Q: What does r2SCAN+rVV10 give for trigonal NaCa$_{2}$N [P-3m1]?
A: The G is 12 GPa and the Young's modulus E is 31 GPa.

Q: What does DFT (PBEsol) give for tetragonal Ta$_{4}$IrSi$_{3}$ [I4/mcm]?
A: The G is 95 GPa and the Young's modulus E is 250 GPa.

Q: What does DFT (r2SCAN) give for hexagonal TbNiGeH$_{2}$ [P6$_{3}$/mmc]?
A: The G is 74 GPa and the Young's modulus E is 183 GPa.

Q: What does r2SCAN+rVV10 give for tetragonal Be$_{2}$TeSe [P-4m2]?
A: The G is 49 GPa and the Young's modulus E is 119 GPa.

Q: What does r2SCAN+rVV10 give for triclinic Hf$_{2}$ON$_{2}$ [P1]?
A: The G is 109 GPa and the Young's modulus E is 282 GPa.

Task: estimate the DFT (r2SCAN) result for TiCuAl2 [P4/mmm].
Answer: G 83 GPa and Young's modulus E 205 GPa

Task: estimate the r2SCAN+U result for CrVO4 [Pnc2].
Answer: G 96 GPa and Young's modulus E 247 GPa

Q: What does r2SCAN+rVV10 give for orthorhombic CsNaGa$_{2}$Sb$_{8}$ [Pmn2$_{1}$]?
A: The G is 16 GPa and the Young's modulus E is 40 GPa.